First-principles data

At the DFT-PBEsol level, Fe2PdNi (space group P4/mmm) shows a ΔE_f of -0.03 eV/atom.
At the DFT-PBE level, Ni6FePt (space group Fm-3m) (1 + 1 superlattice) shows a ΔE_f of -0.07 eV/atom.